* HfTiSe4 (space group P-3m1), S substituting for Se (next to 3 Ti), 1 in 16: PBE+D3(BJ) substitution energy E$_{sub}$ -0.37 eV
* antiperovskite TlY$_{3}$C, In substituting for Tl, 1 in every 8 substituted: MS2 (remark: doubtful: it includes the strain energy of another functional's geometry) substitution energy E$_{sub}$ -0.12 eV